Within DFT (r2SCAN), a Zn atom (bonded to 4 O; to 5 O without the defect; 3.81 Å from the defect) at an O vacancy (charge 0; the missing O was bonded to 2 In and 1 Ga; nearest metals In at 1.5 Å, In at 2.0 Å, Ga at 2.9 Å, Ga at 3.2 Å and In at 3.2 Å) in low-density a-InGaZnO4 (ρ = 5.53 g/cm³) (remark: such values missed their lab check; a learned potential made the glass) is found to have a C_Q(⁶⁷Zn) of -21.7 MHz and a quadrupolar asymmetry parameter η_Q of 0.44.